Simulation summary

| Crystal | Case | Functional | Remark | E_rem, lowest value among the sites found, any ligands sourced from the surface [eV] |
|---|---|---|---|---|
| germanium (111) surface, fully chlorine-terminated with one Cl per top Ge atom, after adsorbing 1.6 Cl per nm² | removal of one surface atom as GeCl(g), 1.25 nm² cell | rev-vdW-DF2//r²SCAN+rVV10 | not checked against measurements; a rebuilt layer, which a real surface needn't reach; an upper bound | 3.08 |
| initially bare Pd(111), after adsorbing 5.1 F per nm² | removal of one surface atom as Pd(g), 0.79 nm² cell | RPBE//r²SCAN+rVV10 | not checked against measurements; an upper bound; its electronic state is in doubt; r2SCAN+rVV10's magnetism here may be an artefact | 3.21 |
| Cl/Ir(100) with 10.2 Cl atoms nm⁻² adsorbed on the originally clean surface | removal of one surface atom as IrCl(g), 1.18 nm² cell | RPBE//r²SCAN+rVV10 | not checked against measurements; an upper bound | 5.06 |
| S adsorbed on clean ZrN(100), coverage 2.4 nm⁻² | removal of one surface atom as Zr(g), 0.84 nm² cell | r²SCAN+rVV10 | not checked against measurements; an upper bound | 8.81 |
| surface formed by adsorbing 7.5 HF per nm² on fluorinated rutile GeO2(110) with terminal and bridging F coverages of 5.6 and 5.6 nm⁻², respectively | removal of one surface atom as H2O(g), 1.07 nm² cell | RPBE//r²SCAN+rVV10 | not checked against measurements; a rebuilt layer, which a real surface needn't reach; an upper bound; sensitive to the slab's thickness | 0.69 |
| S/Ag(111) with 10.4 S atoms nm⁻² adsorbed on the originally clean surface | removal of one surface atom as Ag(g), 0.86 nm² cell | rev-vdW-DF2//r²SCAN+rVV10 | not checked against measurements; a rebuilt layer, which a real surface needn't reach; an upper bound | 2.92 |
| HF adsorbed at 2.1 nm⁻² on fluorinated bixbyite Y2O3(111) bearing 3.1 bridge-bonded F per nm² | removal of one surface atom as YF3(g), 1.94 nm² cell | RPBE//r²SCAN+rVV10 | not checked against measurements; an upper bound | 5.46 |
| Br/Mo(211) with 1.0 Br atoms nm⁻² adsorbed on the originally clean surface | removal of one surface atom as Mo(g), 0.97 nm² cell | rev-vdW-DF2//r²SCAN+rVV10 | not checked against measurements; an upper bound; its electronic state is in doubt; r2SCAN+rVV10's magnetism here may be an artefact | 7.73 |
| initially bare InP(110), after adsorbing 2.7 F per nm² | removal of one surface atom as PF3(g), 1.47 nm² cell | rev-vdW-DF2//r²SCAN+rVV10 | not checked against measurements; a rebuilt layer, which a real surface needn't reach; an upper bound | 1.10 |
| H/Ru(10-10) with 13.1 H atoms nm⁻² adsorbed on the originally clean surface | removal of one surface atom as Ru(g), 0.92 nm² cell | RPBE//r²SCAN+rVV10 | not checked against measurements; an upper bound; r2SCAN+rVV10's magnetism here may be an artefact | 7.08 |
| W (100) surface, no adsorbates | removal of one surface atom as W(g), 0.80 nm² cell | RPBE//r²SCAN+rVV10 | not checked against measurements; an upper bound; r2SCAN+rVV10's magnetism here may be an artefact | 7.91 |
| Br/Nb(110) with 9.8 Br atoms nm⁻² adsorbed on the originally clean surface | removal of one surface atom as NbBr3(g), 0.92 nm² cell | rev-vdW-DF2//r²SCAN+rVV10 | not checked against measurements; an upper bound | 4.34 |
| initially bare monoclinic WO3(001), after replacing 2.8 O per nm² by 2 Cl each | removal of one surface atom as WO2Cl2(g), 1.08 nm² cell | r²SCAN+rVV10 | not checked against measurements; an upper bound | 3.55 |
| diamond(100)-(2×1) with one H per dimer atom, HCl coverage 3.0 nm⁻² | removal of one surface atom as CH2(g), 1.01 nm² cell | HSE06//r²SCAN+rVV10 | not checked against measurements; a rebuilt layer, which a real surface needn't reach; an upper bound | 6.15 |
| initially bare c-TaN(100), with 5.2 N per nm² each exchanged for 2 O | removal of one surface atom as Ta(g), 0.77 nm² cell | RPBE//r²SCAN+rVV10 | not checked against measurements; a rebuilt layer, which a real surface needn't reach; an upper bound; r2SCAN+rVV10's magnetism here may be an artefact; the slab may be too thin; the starting surface has a lower form | 10.31 |
| clean CoSi2(111) (Si-Co-Si trilayer at the surface) after uptake of 16.4 Cl/nm² | removal of one surface atom as SiCl4(g), 1.10 nm² cell | r²SCAN+rVV10 | not checked against measurements; a rebuilt layer, which a real surface needn't reach; an upper bound; r2SCAN+rVV10's magnetism here may be an artefact | -1.62 |
| 3/4-ML F-covered GaN(0001) (ML = one F per top Ga) after uptake of 3.8 HF per nm² | removal of one surface atom as GaF3(g), 1.05 nm² cell | r²SCAN+rVV10 | not checked against measurements; a rebuilt layer, which a real surface needn't reach; an upper bound; the polar slab has an unscreened field | 4.72 |
| 4H-SiC(000-1) terminated by one H per top-layer C atom, after adsorption of 6.1 HCl nm⁻² | removal of one surface atom as SiCl4(g), 0.98 nm² cell | r²SCAN+rVV10 | not checked against measurements; a rebuilt layer, which a real surface needn't reach; an upper bound; on the hexagonally stacked one of this polytype's two terraces | 2.93 |
| Si(111), with one F on each top Si atom | removal of one surface atom as SiF(g), 1.15 nm² cell | RPBE//r²SCAN+rVV10 | not checked against measurements; an upper bound | 4.98 |
| rearranged form of fluorinated α-Al2O3(1-102), with terminal F and bridging F, after adsorbing 3.3 HF per nm² | removal of one surface atom as AlF3(g), 1.22 nm² cell | r²SCAN+rVV10 | not checked against measurements; a rebuilt layer, which a real surface needn't reach; an upper bound | 2.91 |
| Br adsorbed on clean GaAs(110), coverage 5.9 nm⁻² | removal of one surface atom as GaBr3(g), 1.35 nm² cell | HSE06//r²SCAN+rVV10 | not checked against measurements; a rebuilt layer, which a real surface needn't reach; an upper bound | 3.18 |
| initially clean TiO2-terminated tetragonal SrTiO3(001) slab with 5.0 HF per square nanometre adsorbed | removal of one surface atom as SrF2(g), 1.21 nm² cell | RPBE//r²SCAN+rVV10 | not checked against measurements; a rebuilt layer, which a real surface needn't reach; an upper bound | 3.26 |